First-principles data

- gaseous AgCp⁺, doublet, cation of: (cyclopentadienyl)silver: ωB97X-D3(BJ) stockholder (Hirshfeld) charge on Ag 0.68 e, q_Hirshfeld(Cp) 0.32 e, Hirshfeld ρ_s(Ag) 0.06, cyclopentadienyl ligand spin population from Hirshfeld analysis 0.95
- InGaZnO4 in P2/m, Si on Ga's site next to a vacancy of Ga, Ga and Zn ordered in rows, charge -1, spin 1/2, about C1 symmetry, nucleus: O with 3 In at 2.09 to 2.11 Å, 3.17 Å from the atom with the most spin: HSE06 (remark: this charge is never the stable one) a_iso(¹⁷O) -5.01 MHz, anisotropic ¹⁷O hyperfine coupling constant b (A∥ = a + 2b) -4.14 MHz, ¹⁷O quadrupole coupling constant 3.19 MHz, η_Q 0.06, spin density integrated over the atom's Voronoi cell 0.022 electrons, s-projected spin magnetization within the atom's PAW sphere 0.001 electrons
- Ni_Se in free-standing monolayer 2H-WSe2: HSE06 (remark: such sites, shapes and spins missed their lab check) total magnetic moment (spin only) in charge state +1 1 Bohr magnetons, d_NN(Ni–W), q = +1 2.61 Å, Q_B(Ni) at q = +1 0.14 e, total magnetic moment (spin only) in charge state 0 0.0 Bohr magnetons, d_NN(Ni–W), q = 0 2.50 Å, Q_B(Ni) at q = 0 -0.07 e
- surface vacancy on fcc Rh(331), ideal bulk termination: RPBE (remark: the same calculation in r2SCAN missed its lab check on pure metals' adatoms) migration barrier along [-110] 1.06 eV, diffusion activation energy E_A ∥ [-110] (formation plus migration) 1.58 eV, diffusion barrier E_m perpendicular to [-110] 1.85 eV, Q (E_form + E_mig, diffusion ⊥ [-110]) 2.36 eV
- amorphous SiO2 surface with an OH density of 4.1 nm⁻², reaction O-H* + MoO2Cl2 → O-MoO2Cl* + HCl at a full inhibitor layer of 1,3-dimethylimidazol-2-ylidene (bound by IMe + H* → C5H9N2*; 0.7 per nm²), 1.45 nm² slab cell, gas phase at 10 Pa: transition-state theory on HSE06-D3(BJ)//r2SCAN+rVV10 (remark: not checked against measurements; includes a rearrangement of the surface; one patch of a glass that a learned potential made; the slab has a lower form; with estimated vibrations) log10 of the net rate per site in s⁻¹ at 250 °C, ignoring competing reactions 0.9, log10 of the net rate per site in s⁻¹ at 400 °C, ignoring competing reactions 1.9, log10 of the net rate per site in s⁻¹ at 550 °C, ignoring competing reactions 1.5
- gas-phase dissociation GeH3(NHtBu) → GeH2(NHtBu) + H: PBE0-D3(BJ)//ωB97X-D3(BJ) (remark: not checked against measurements) D_0 3.24 eV
- NH2NH(a) → NH2(a) + NH(a) on the ruthenium (10-11) surface: optB88-vdW//rev-vdW-DF2 (remark: the same calculation in rev-vdW-DF2 missed its lab check) activation barrier relative to the adsorbed reactant 0.49 eV
- gas-phase dissociative electron attachment e⁻ + SnCl4(SMe2) → SnCl4⁻ + Me2S: ωB97M-V//ωB97X-D3(BJ) (remark: not checked against measurements) 0 K thermochemical threshold energy -1.95 eV
- amorphous In-Ga-Zn-O (In:Ga:Zn = 2:1:2), O atom (bonded to 3 In; 2.96 Å from the defect) at an O vacancy holding two H (charge +2; as one H on metal and a hydroxyl; the missing O was bonded to 3 In and 1 Ga; nearest metals Ga at 1.8 Å, In at 2.3 Å, In at 2.5 Å, In at 2.5 Å and Ga at 3.6 Å): LAK on r2SCAN geometries (remark: such values missed their lab check; a learned potential made the glass) ¹⁷O quadrupolar coupling constant C_Q 5.02 MHz
- As substituting for one Al atom at a depth of 5.3 Å in Al-terminated Al3Ta(110): RPBE on rescaled rev-vdW-DF2 geometries (remark: the same calculation in rev-vdW-DF2 missed its lab check on pure metals) E_subst for As replacing Al, with μ(As) = E(AsH3, gas) − (3/2)E(H2, gas) and μ(Al) = E(solid Al) per atom 0.62 eV
- product complex of the gas-phase reaction Si(OCH3)3(CH2CH2CH3) + SiF(OH)(OSiH3)2 → Si(OCH3)2(CH2CH2CH3)(OSiF(OSiH3)2) + CH3OH, singlet; second reactant: a molecular model of a silanol beside a fluoride; surface modeled: silica: ωB97X-D3(BJ) silicon–oxygen distance for the bond that the reaction cleaves 3.64 Å, Si–O Mayer BO (bond cleaved in the reaction) 0.00, hydrogen–oxygen distance for the bond that the reaction cleaves 2.72 Å, H–O Mayer BO (bond cleaved in the reaction) 0.00, d(Si–O) for the bond formed by the reaction 1.62 Å, Mayer bond order for the silicon–oxygen bond established in the course of the reaction 1.15
- the reaction IrO(hfac)* → Ir(hfac)* + O* on Ir(211), hfac: hexafluoroacetylacetonate: rev-vdW-DF2 (remark: this method puts whole depositions too far uphill) energy change of the surface reaction, each species adsorbed on its own -0.66 eV
- gas-phase ion-pair formation e⁻ + BMe(NH2)2 → B(NH2)2⁺ + CH3⁻ + e⁻: CCSD(T)//ωB97X-D3(BJ) (remark: not checked against measurements) 0 K thermochemical threshold energy 10.23 eV
- gas-phase reaction SiH3(NMe2) → SiH2(NMe2) + H: ωB97M(2)//PBE0-D3(BJ) DH_298 (bond dissociation enthalpy) 374.4 kJ/mol
- reaction in water of the OH⁻ anion with the silicon nitride model compound SiH(OH)2-NHSiH3 to break the Si–N bond, 3 additional explicit water molecules, 1 M etchant, associative pathway, not the lowest path found: ωB97M-V/SMD//B3LYP-D4 (remark: this method missed its lab check; ωB97M-V's Si-N barriers are far below those from measured etch rates) Gibbs free energy of activation ΔG‡ at 25 °C for the greatest climb from the reactants or any previously reached minimum 49.7 kJ/mol
- dissociative attachment process e + GaOBr → O⁻ + GaBr in the gas phase: r2SCAN-D4//ωB97X-D3(BJ) (remark: not checked against measurements) 0 K thermochemical threshold energy 1.81 eV